formula, symmetry, functional, modulus of rigidity (G) [GPa], elastic modulus [GPa]
palladium boride Pd2B, "Pnnm, orthorhombic", r²SCAN, 49, 136
lanthanum zinc oxide La3ZnO, "Imma, orthorhombic", r²SCAN+rVV10, 25, 67
AgGe2Te3, Immm, r²SCAN+rVV10, 27, 71
scandium mercury sulfide Sc4HgS2, "Cmcm, orthorhombic", r²SCAN, 46, 119
KHf4S8, R-3m, r²SCAN, 18, 43
AsCo2Te2, "P6_3/mmc, hexagonal", r²SCAN+rVV10, 30, 77
B20 cobalt monosilicide, "P2_13, cubic", r²SCAN, 132, 337
B6GaO18ScSr6, "R-3, rhombohedral", r²SCAN, 53, 134
ZnSn2As2, R-3m, r²SCAN+rVV10, 20, 53
Ga2TeSe2, I41md, r²SCAN+rVV10, 20, 48
Y6GaSi2, Immm, r²SCAN, 40, 99
intermetallic Ti4GaSn, "P-6m2, hexagonal", PBEsol, 65, 166